HSE06 hybrid DFT gives AlRhF6 [R-3, rhombohedral] a me* of 2.74 m₀.
evGW@r2SCAN gives TlHfS2Cl [P21/m, monoclinic] (+3% [010] uniaxial strain) a calculated bandgap energy of 3.02 eV.
r2SCAN+rVV10 gives ordered MgBr0.5I1.5 [Pm, monoclinic] (+1.5% [010] uniaxial strain) an average volume per atom of 32.8 Å3/atom.
r2SCAN meta-GGA predicts that Sc3In3TiSe8 [R-3m, rhombohedral] has a formation enthalpy of -1.35 eV/atom.
TASK gives NaLi2YAs2 [P-3m1, trigonal] a me* of 0.47 m₀.
MACE-MPA-0 (machine-learned potential) predicts that Mg3Au2In [P4/mmm, tetragonal] has a minimum optical phonon frequency ω_min at the Γ point (imaginary modes negative) of 47.76 cm^-1.
evGW@r2SCAN gives KBiSTe [R3m] a calculated Eg^dir of 2.414 eV.
HSE06 hybrid DFT gives MgPt2In [I4/mmm, tetragonal] (under biaxial strain of -3% in the (001) plane) a calculated bandgap energy of 0.00 eV.
GW (G0W0@PBEsol) gives beta-silver aluminate a calculated Eg^dir of 2.483 eV.
DFT (PBEsol) predicts that LiTlS [P3m1, trigonal] has a minimum optical phonon frequency ω_min at the Γ point (imaginary modes negative) of 108.8 cm^-1, a ⟨ε∞⟩ of 7.495, a directionally averaged long-wavelength refractive index of 2.738 and a ne − no of 0.141.
DFT (PBEsol) gives In2LuAlSe6 [R3] a me* of 0.11 m₀.
DFT (PBEsol) gives HfTiSnO6 [P312, trigonal] (under an applied pressure of 1.5 GPa) (remark: without LO-TO splitting) a highest-frequency Γ mode without LO–TO splitting of 717 cm^-1.
HSE06 hybrid DFT gives Ta3PtN [Pm-3m, cubic] (using the V3PtN cell parameters) a DOS near EF (about ±0.2 eV) of 0.469 states/eV per atom.
r2SCAN meta-GGA predicts that Ta3MoSi2 [Cmmm, orthorhombic] (remark: without LO-TO splitting) has a highest-frequency Γ mode without LO–TO splitting of 356 cm^-1.
vdW-DF3-opt1 predicts that Pt5CdP [P4/mmm, tetragonal] has a calculated bandgap energy of 0.00 eV.
HSE06 hybrid DFT predicts that Ca4Zn [I4/mmm, tetragonal] has an average volume per atom of 36.3 Å3/atom.